Within r²SCAN+rVV10, a single Nb adatom at an A step (with a square microfacet) of Ru(0001) (remark: this method missed its lab check on metal adatoms; the slab's magnetism may be an artefact) is found to have an adsorption energy at the step's foot, from the free atom (negative if bound) of -7.755 eV. Within r2SCAN, vacancy-mediated lithium diffusion in tungsten semicarbide (W2C) [P-31m, #162] (substituting for W, as a complex with a vacant W site) is found to have a Bader charge of Li (in the lowest state) of 0.86 e, a magnetic moment of Li (in the lowest state) of 0 μB, a relaxation volume (in the lowest state) of -6.4 Å³ and a shortest Li-C distance (in the lowest state) of 2.05 Å. Within HSE06 on r²SCAN geometries, Pmc21 MgZnO2 doped with 1.3×10^21 cm^-3 Sb on Mg sites (6.25% substitution) (ordered alloy, periodic neutral dopants, undoped r2SCAN lattice parameters, site sym. m, w/o SOC) (remark: this method missed its lab check; another form is close in energy, and other methods may prefer it) is found to have an optical effective mass along a (undoped host with as many electrons in rigid bands) of 0.480 m_e, an optical effective mass along b (undoped host with as many electrons in rigid bands) of 0.496 m_e and an optical effective mass along c (undoped host with as many electrons in rigid bands) of 0.488 m_e. S on O's site next to a vacancy of O in monoclinic HfO2 [P21/c] (on the O site with 3 Hf neighbours at a mean 2.08 Å and the O site with 3 Hf neighbours at a mean 2.08 Å, net spin 1 μB at charge +3 and 0 μB at charge +2, in a metastable form at charge +3) was studied in DD-r²SCAN (remark: it has rearranged away from the named sites; one charge is never the lowest (negative U); such values missed their lab check), where its vertical emission energy if radiative (electron capture at charge +3) equals 4.16 eV and its vertical photoionization energy (electron release from charge +2) equals 6.48 eV. Vacancy-mediated zirconium diffusion in molybdenum mononitride (MoN) [Pnma, #62] (Mo-site substitution plus Mo vacancy, b < c < a cell convention) was studied in r2SCAN (remark: a structure wasn't relaxed in its final electronic state), where its Bader charge of Zr (at the transition state) equals 2.03 e, its magnetic moment of Zr (at the transition state) equals 0 μB, its relaxation volume (at the transition state) equals 3.1 Å³, its shortest Zr-N distance (at the transition state) equals 2.19 Å and its shortest Zr-Mo distance (at the transition state) equals 2.77 Å. Within RPBE//rev-vdW-DF2, the reaction Rh(CH2CHCH2)(CO)2* → Rh(CH2CHCH2)(CO)* + CO* on Al/Rh-terminated RhAl(110) precovered with 15.8 Al per nm² (1.01 nm² cell) (remark: the surface itself rearranges) is found to have an activation barrier from the adsorbed reactant of 0.46 eV and an energy of the transition state relative to the gas-phase reactant of -0.02 eV. solid Sr(hmds)2(tmeda) (molecular crystal, sp. gr. C2/c, Z(primitive) = 2) was studied in rev-vdW-DF2, where its density equals 1.178 g/cm³ and its lattice constant along the unique axis equals 17.388 Å. Within HSE06, the Ir_In defect in bixbyite indium sesquioxide [Ia-3, #206] (at the In site with 6 O neighbors (average distance 2.18 Å), spin moment 1 μB in the +1 charge state and 0 μB in the 0 charge state) (remark: the host also self-traps holes; such energies were too low in their lab check) is found to have a vertical emission energy if radiative (hole capture at charge 0) of 1.43 eV. The (Be_i + Fe_Ga) complex in gallium(III) nitride (GaN) (most favourable atomic arrangement for each defect charge) was studied in r2SCAN (remark: not checked against measurements), where its transition level above valence band (+2/+1) equals 0.86 eV, its pressure coefficient of the transition level's height above the valence band (+2/+1) equals -7 meV/GPa and its pressure coefficient of the transition level's depth below the conduction band (+2/+1) equals 43 meV/GPa. the dissociation of adsorbed CH3OH to adsorbed CH3O and H on Rh(111) with 1.9 preadsorbed acetylacetonate ligands per nm² (1.57 nm² cell, acac: acetylacetonate) was studied in r²SCAN+rVV10//rev-vdW-DF2 (remark: not checked against measurements; the slab's lower magnetic state isn't used), where its reaction energy (each species adsorbed separately) equals 0.14 eV. The reaction N-H* + SiH2(NEt2)2 → N-SiH2(NEt2)* + HNEt2 (first ligand exchange) on Si(100)-(2×1), with one NH2 and one H on each dimer, and every NH2 on the same side of the row (1.18 nm² cell) was studied in HSE06-D3(BJ)//r²SCAN+rVV10 (remark: not checked against measurements), where its adsorption energy before reaction (negative if bound) equals -0.77 eV, its reaction energy (from the separated reactants to the separated products) equals 0.09 eV and its reaction energy (from the separated reactants to the separated products, at the best site found) equals -0.61 eV. The (C_i + S_C) complex in cubic diamond (carbon) (charge +1, spin 1/2, about C1 symmetry, nucleus: S with 5 C at 1.65 to 1.78 Å, part of the defect, 2.79 Å from the atom with the most spin) was studied in HSE06 (remark: the isotropic part lacks core polarization), where its principal ³³S hyperfine value (smallest in size) equals 0.00 MHz, its principal ³³S hyperfine value (middle in size) equals -1.95 MHz and its principal ³³S hyperfine value (largest in size) equals -2.80 MHz. Within ωB97M-V/C-PCM//B3LYP-D4, aqueous Si-Br scission on post-halogen-etch Si (Si(SiH3)3-Br cluster) with F⁻ as the attacking species (1 extra explicit H2O, 1 M etchant, associative mechanism) (remark: this method missed its lab check; rough, as its top isn't a saddle; with so few waters the barrier may be far off) is found to have a Gibbs energy barrier at 25 °C (largest rise from the reactants or any minimum reached first) of 21.5 kJ/mol and a log10 of the Eyring rate per bond in s⁻¹ (25 °C, 1 mol/L of etchant) of 9.0. Within r2SCAN, polar Pca2₁ ZrO2 with cation-site fractions of 3.12% La and 3.12% V (zero stress, single Zr30LaVO64 SQS, single domain, axis 1 ∥ long axis, axis 3 ∥ P (fluorite reference)) (remark: not checked against measurements) is found to have an elastic constant C11 of 281 GPa, an elastic constant C22 of 365 GPa, an elastic constant C33 of 360 GPa, an elastic constant C23 of 125 GPa, an elastic constant C13 of 85 GPa and an elastic constant C12 of 110 GPa. Within TASK, a near-interface hydrogen interstitial in a-HfO2/ML-WS2 (4.3 Å deep in the a-HfO2 layer measured from interface 1, with bonds to 1 Hf and 1 O when charged +1, and to 2 Hf when charged -1) (remark: one site in one model; one charge is only metastable; the same calculation in HSE06 missed its lab check) is found to have a transition level above valence band of monolayer WS2 (+1/0) of 4.31 eV. Within RPBE, a single W adatom on Mo(110) with Mn in a quarter of its top layer (remark: the same calculation in r2SCAN+rVV10 missed its lab check on metal adatoms; the added element's arrangement is assumed) is found to have an adsorption energy from the free atom (negative if bound) of -6.098 eV. Within r2SCAN, interstitial Br in TiAlN2 [I41/amd] (most stable site, Br takes a site of N and pushes that atom out, Br next to 3 Al and 3 Ti and 8 N, host N displaced off the lattice sites, Br taken from Br2 gas) (remark: not checked against measurements; the small cell strains the interstitial, raising its energy) is found to have a solution energy (without zero-point energy) of 10.01 eV and a solution energy (with zero-point energy) of 10.05 eV. An O atom (bonded to 2 Ga and 1 Zn at 1.85 to 1.96 Å) in amorphous In-Ga-Zn oxide (In:Ga:Zn = 1:3:6) (defect-free, quenched sample 8) was studied in r2SCAN (remark: such values missed their lab check; a learned potential made the glass), where its quadrupole coupling C_Q of ¹⁷O equals 4.95 MHz and its field-gradient asymmetry η equals 0.68. The reaction B(C2H5)2* → BC2H5* + H* + C2H4(g) (β-hydride elimination; the group's β H atom goes to a surface Ge atom that is three or more bonds from its site) at the two atoms of one dimer (Ge-B(C2H5)2 and Ge-H) on otherwise bare Ge(001)-(2×1) (periodic surface cell, 2.56 nm²) was studied in r²SCAN+rVV10 (remark: not checked against measurements; a spin crossing wasn't calculated; the saddle covers only part of the step), where its overall barrier (largest rise from any state to a later one, desorption included) equals 2.42 eV. a lone Al adatom on an Zr-doped Al(111) surface (1/4 of top-layer sites substituted) was studied in transition-state theory on RPBE with r²SCAN+rVV10's prefactor (remark: not checked against measurements; the added element's arrangement is assumed), where its rate per path of hopping in the easiest direction (25 °C) equals 2.6e+09 s⁻¹, its rate per path of hopping in the easiest direction (100 °C) equals 1.2e+10 s⁻¹, its rate per path of hopping in the easiest direction (250 °C) equals 6.6e+10 s⁻¹ and its rate per path of hopping in the easiest direction (400 °C) equals 1.7e+11 s⁻¹. The reaction Mg* + 2 F* + H2O(g) → Mg vacancy + MgF(OH)(g) + HF(g) at a top Mg atom (originally bonded to 5 F) on MgF2(110) surface (1.58 nm^2 surface supercell) was studied in RPBE//r²SCAN+rVV10 (remark: r2SCAN+rVV10 missed its lab check on which materials etch), where its overall reaction energy per atom removed equals 5.07 eV. Cu diffusion along the coincidence interface of Ru(0001) with bcc Ta(110) (coincidence lattice with 6:5 surface cells, θ = 19.5°, ε(Ta) = 0.2%, -1.8%) was studied in r2SCAN (remark: this method missed its lab check; an idealized interface; metastable, as the host can rebuild around the defect), where its activation energy including any defect formation (along [2-1-10]) equals 3.59 eV and its activation energy including any defect formation (along [01-10]) equals 3.59 eV. Within transition-state theory on r²SCAN+rVV10, the reaction Ge-S + NH3 → Ge-NH2 + H-S of one molecule with one Ge-S bond in vitreous GeS2 (for one representative 2.23 Å Ge–S bond, attacked Ge coordinated by 4 S, leaving S by 2 Ge, Ge–S–Ge angle 109°) (remark: not checked against measurements; a learned potential made the glass; a higher saddle may lie on the way; no tunnelling or back reaction) is found to have a log10 of the prefactor in s⁻¹ (including the zero-point term, 25 °C) of 15.1, a log10 of the rate constant in s⁻¹ (once the molecule is beside the bond, 400 °C) of 7.6, a log10 of the rate per bond in s⁻¹ (in equilibrium with the gas at 1 bar, 400 °C) of -1.7, a log10 of the prefactor in s⁻¹ (including the zero-point term, 400 °C) of 14.0, a log10 of the rate constant in s⁻¹ (once the molecule is beside the bond, 900 °C) of 10.1 and a log10 of the rate per bond in s⁻¹ (in equilibrium with the gas at 1 bar, 900 °C) of 1.5. A C atom (bonded to 2 F and C; one of 2 alike) of intact adsorbed hexafluorobutadiene on clean anatase TiO2(101) (surface coverage 0.86 nm⁻²) was studied in r²SCAN ΔSCF on r²SCAN+rVV10 geometries (remark: its lab check passed, but had no case like this; at best metastable, as a reacted form is lower; less sure, as electrons probably drifted into a level that the hole pulls down), where its core-level C 1s binding energy (from the vacuum level of the adsorbate-free surface, calibrated to one measured line) equals 295.86 eV. An O atom (bonded to 2 In and 1 Zn; 3.03 Å from the defect) at an O vacancy holding two H (charge 0; as two H on metals; the missing O was bonded to 1 In, 1 Ga and 2 Zn; nearest metals Ga at 1.6 Å, Zn at 1.9 Å, In at 2.5 Å, Zn at 2.7 Å and Zn at 3.4 Å) in amorphous In-Ga-Zn oxide (In:Ga:Zn = 4:2:3) was studied in HSE06 on r²SCAN geometries (remark: such values missed their lab check; a learned potential made the glass), where its quadrupole coupling C_Q of ¹⁷O equals 4.58 MHz. polar orthorhombic (Pca21) Hf0.5Zr0.5O2 with La on 9.38% of the cation sites and V on 9.38% of the cation sites (stress-free, one quasi-random Hf13Zr13La3V3O64 cell) was studied in r2SCAN (remark: not checked against measurements; the polar phase is strongly distorted), where its lattice constant a equals 5.425 Å, its lattice constant b equals 5.082 Å and its lattice constant c equals 5.133 Å. An ordered monolayer of the carboxylic acid C13H23F3O2 (R-COOH → RCOO* + ½ H2, R = 12,12,12-trifluorododecyl) on bare Ta(110) (3.26 molecules per nm², 1 per cell) was studied in rev-vdW-DF2 (remark: this kind of calculation missed its lab check; a carboxylate has bent over, and binds through its carbon too), where its monolayer thickness (from the uncoated surface's top atom to the molecules', not counting H) equals 12.4 Å. Within r2SCAN, an O atom (bonded to 3 Ga; 3.10 Å from the defect) at interstitial H (charge +1; as a hydroxyl; nearest metals Ga at 2.4 Å, Ga at 2.5 Å, Ga at 3.0 Å, Ga at 3.1 Å and Ga at 3.2 Å) in amorphous-phase Ga2O3 (remark: such values missed their lab check; a learned potential made the glass) is found to have a quadrupole coupling C_Q of ¹⁷O of 4.36 MHz and a field-gradient asymmetry η of 0.56. Within HSE06, the Fe_i defect in tungstic oxide (WO3) [P21/c, #14] (Δμi = 0 for all elements, relative to the elemental phases) (remark: a lower state may be missing; an unsure finite-size correction; a hybrid suits this metal reservoir poorly; not checked against measurements) is found to have a formation energy with Fermi level at valence band top (charge +6) of -9.98 eV. The (H_i + Zr_Si) complex in quartz (silicon dioxide) [P3221, #154] (net magnetization 0 μB (q = +1), 1 μB (q = 0)) was studied in DD-r²SCAN (remark: one charge is never the lowest (negative U); such values missed their lab check), where its relaxation energy (charge +1, from the geometry of charge 0) equals 1.36 eV, its Huang Rhys factor (charge +1, from the geometry of charge 0) equals 49, its effective phonon energy (charge +1, along the +1/0 configuration coordinate) equals 22 meV, its relaxation energy (charge 0, from the geometry of charge +1) equals 1.49 eV, its Huang Rhys factor (charge 0, from the geometry of charge +1) equals 48 and its effective phonon energy (charge 0, along the +1/0 configuration coordinate) equals 25 meV. Within r²SCAN+rVV10 on rev-vdW-DF2 geometries, an ordered monolayer of the carboxylic acid C11H5F17O2 (R-COOH → RCOO* + ½ H2, R = 1H,1H,2H,2H-perfluorodecyl) on clean Ti(0001) (Γ = 2.69 molecules nm⁻², 1/cell) (remark: this kind of calculation missed its lab check; r2SCAN+rVV10's magnetism here may be an artefact; such changes were mostly too negative; a carboxylate has bent over, and binds through its carbon too; without spin, though the layer may be magnetic) is found to have a change in work function on coating of -1.09 eV. the surface reaction Si2H6* → SiH3SiH2* + H* over IrSi(011), Si-terminated, axes b < a < c, with a preadsorbed F density of 5.1 per nm² (cell cross-section 1.57 nm^2) was studied in harmonic transition-state theory on RPBE//rev-vdW-DF2 (remark: any barrier to entering the layer is left out), where its log10 of the reaction probability per collision from the gas (300 °C, if the layer doesn't block it) equals -8.5.